Simulation summary

## CuGa₂Al₂Sb₃Te₂ (space group I4̄m2, #119)
r²SCAN results
net magnetization: 0.00 Bohr magnetons per atom

## Al2TiTe4 (space group R3m)
rev-vdW-DF2 results
net magnetization: 0.00 Bohr magnetons per atom

## orthorhombic BaI2 (space group Pnma)
HSE results
net magnetization: 0.00 Bohr magnetons per atom

## Cs₂CaSiO₄ (space group I4̄, #82)
r²SCAN results
net magnetization: 0.00 Bohr magnetons per atom

## AcPaC₂ (space group R3̄m, #166)
r2SCAN+rVV10 results
net magnetization: 0.00 Bohr magnetons per atom

## BeV₂O₄ (space group P2₁/c, #14)
r2SCAN+U results
net magnetization: 0.57 Bohr magnetons per atom

## NaCl-type YbS
r2SCAN+rVV10 results
net magnetization: 0.00 Bohr magnetons per atom

## Ti27N28 (space group P-3m1)
r²SCAN results
net magnetization: 0.00 Bohr magnetons per atom

## Li₆Rh₄Pt₈Ge₃Si₃ (space group P4/mmm, #123)
r2SCAN+rVV10 results
net magnetization: 0.00 Bohr magnetons per atom

## CaCdIn(OH)S₃ (space group R3̄m, #166)
HSE06+D3 results
net magnetization: 0.00 Bohr magnetons per atom

## Cu₂As₂TeSe (space group Pmn2₁, #31)
r²SCAN results
net magnetization: 0.00 Bohr magnetons per atom

## MgHgGe₂P₄ (space group I4̄, #82)
r2SCAN+rVV10 results
net magnetization: 0.00 Bohr magnetons per atom

## Ba₂ScInTeSe₄ (space group Cmc2₁, #36)
r2SCAN+rVV10 results
net magnetization: 0.00 Bohr magnetons per atom

## Li₂Mo₃Se₄ (space group P1̄, #2)
r²SCAN results
net magnetization: 0.00 Bohr magnetons per atom

## Ti₃Cr₃O (space group Fd3̄m, #227)
r²SCAN results
net magnetization: 0.00 Bohr magnetons per atom

## MgCdFe15Ge7O32 (space group R3m)
r2SCAN+U results
remark: the magnetic order is undecided
net magnetization: 0.00 Bohr magnetons per atom

## Rb₂PdAu₂ (space group Cmce, #64)
r2SCAN+rVV10 results
net magnetization: 0.00 Bohr magnetons per atom

## Mg₃Hf₄Co₄Cu₃Sb₇ (space group R3, #146)
r²SCAN results
net magnetization: 0.00 Bohr magnetons per atom

## Cs₂Li₂SiO₄ (space group P1̄, #2)
r²SCAN results
net magnetization: 0.00 Bohr magnetons per atom

## CsNa₂TlSiO₄ (space group Ima2, #46)
r2SCAN+rVV10 results
net magnetization: 0.00 Bohr magnetons per atom

## NaLiBaGeO₄ (space group I4̄, #82)
HSE results
net magnetization: 0.00 Bohr magnetons per atom

## HfSn (space group Cmcm, #63)
r²SCAN results
net magnetization: 0.00 Bohr magnetons per atom

## TiMo₆S₁₄Br₁₂ (space group R3̄m, #166)
r2SCAN+D4 results
net magnetization: 0.00 Bohr magnetons per atom

## Sr₇Pt₄Ag₂Sb₆Cl₂ (space group R3̄m, #166)
r2SCAN+rVV10 results
net magnetization: 0.00 Bohr magnetons per atom

## Ca₂CuAlAs₂Se (space group P2/m, #10)
r²SCAN results
net magnetization: 0.00 Bohr magnetons per atom

## Ni₂ZrSi (space group P6₃/mmc, #194)
r²SCAN results
remark: the magnetic order is undecided
net magnetization: 0.06 Bohr magnetons per atom

## Al₇Sb₃Te₇ (space group R3, #146)
r2SCAN+rVV10 results
net magnetization: 0.00 Bohr magnetons per atom

## Na₅Ca₄V₄O₁₇ (space group I4̄, #82)
r2SCAN+U results
remark: the magnetic order is undecided
net magnetization: 0.03 Bohr magnetons per atom

## KAg23Ni7InF48 (space group P-1)
r2SCAN+U results
remark: the magnetic order is undecided
net magnetization: 0.09 Bohr magnetons per atom

## BaNi₇Co₂O₁₈ (space group C2/m, #12)
r2SCAN+U+rVV10 results
net magnetization: 0.00 Bohr magnetons per atom

## LiCu₃Si (space group Cmcm, #63)
r²SCAN results
net magnetization: 0.00 Bohr magnetons per atom

## Ba₃O₂Te (space group I4/mmm, #139)
r2SCAN+rVV10 results
net magnetization: 0.00 Bohr magnetons per atom